DFT results

Ga3≡N• dangling bond near the Si₃N₄/polar GaN interfaces, 0.8 Å into the GaN from interface 2, the N face, (000-1), of GaN against Si3N4, total charge 0, reaction: N-H + H′2 → N-H′ + HH′ / r2SCAN+rVV10 (remark: one path at one site in one model; an end point may not be fully relaxed; the path dips below its start; not checked against measurements) / energy of the reaction's starting structure, taking the isolated uncharged passivated site plus H2 in vacuum as zero 0.26 eV
N dangling bond (backed by two Si) near the interface of Si3N4 on the polar faces of Al0.25Ga0.75N, 3.3 Å into the amorphous Si3N4 from interface 1, the metal face, (0001), of Al0.25Ga0.75N against Si3N4, total charge 0, reaction: N-H + H′2 → N-H′ + HH′ / r2SCAN+rVV10 (remark: one path at one site in one model; not checked against measurements) / energy of the reaction's starting structure, taking the isolated uncharged passivated site plus H2 in vacuum as zero 0.34 eV / energy of the transition state with respect to a lone neutral passivated site and a free H2 molecule 2.16 eV / final-state energy relative to the isolated neutral passivated site and gas-phase H2 0.34 eV